| Compound | Symmetry | Case | Theory | Remark | Result |
|---|---|---|---|---|---|
| PH2/RhAl(110) with mixed Al/Rh termination | - | - | optB88-vdW//rev-vdW-DF2 | the same calculation in rev-vdW-DF2 missed its lab check | ΔE_f [PH3(g)/H2(g) reference] -1.59 eV |
| diamond-cubic Ge | Fd-3m | vacancy of Ge next to interstitial F, at the measured lattice, charge -2, spin 1/2, about C1 symmetry, nucleus: Ge with 3 Ge at 2.46 to 2.52 Å and 1 F at 2.60 Å, with the most spin | PBEsol on HSE06 geometries | probably depends on the cell's size; sensitive to the k-mesh | Voronoi atomic spin population ρ 0.146 electrons |
| hydroxylated α-Al2O3(0001) (15.3 bridging OH per nm²) with adsorbed BI3 | - | molecularly adsorbed at 0.73 per nm² | r²SCAN+rVV10 | a bond of the surface opens | shortest bond from adsorbate B to surface O 1.33 angstrom; O-H(surf)···I hydrogen bond length (shortest, H···I) 2.38 angstrom; largest Δr(B–I) upon adsorption 0.343 angstrom |
| the reaction CHCHCCH* → CHCHC* + CH* on Rh(111) | - | - | r²SCAN+rVV10//rev-vdW-DF2 | not checked against measurements; the slab's lower magnetic state isn't used | reaction energy at infinite separation of the adsorbed species -0.24 eV |
| wurtzite AlN | - | N–H defect pair (N_i–H_i), charge 0, atom: N with 4 Al at 1.84 to 1.89 Å, 2.5 Å from the defect | HSE06 ΔSCF on r²SCAN geometries | such values missed their lab check | N 1s core-level shift relative to the perfect crystal -0.34 eV |
| a-In–Ga–Zn–O with cation ratio In:Ga:Zn = 1:3:6 | - | O atom (bonded to 2 Ga and 1 Zn; 3.09 Å from the defect) at an O vacancy holding two H (charge 0; as two H on metals; the missing O was bonded to 1 Ga and 3 Zn; nearest metals Zn at 2.0 Å, Zn at 2.1 Å, Ga at 2.6 Å, Zn at 2.8 Å and Zn at 3.3 Å) | r²SCAN | such values missed their lab check; a learned potential made the glass | ¹⁷O C_Q 4.87 MHz; η_Q 0.24 |
| MnP-type NiSi | Pnma | Ir on Ni's site | RPBE | not checked against measurements | defect relaxation volume 5.8 Å^3; strain derivative of the formation energy under tensile biaxial strain in the (001) plane -33 meV/%; ∂E_form/∂ε for [100] uniaxial loading with free lateral relaxation, tensile strain positive -23 meV/% |
| reaction CuI* + H* → Cu* + HI* on Al-terminated θ-CuAl2(001) | - | - | rev-vdW-DF2 | this method puts whole depositions too far uphill; the surface itself rearranges | reaction energy at infinite separation of the adsorbed species 1.69 eV |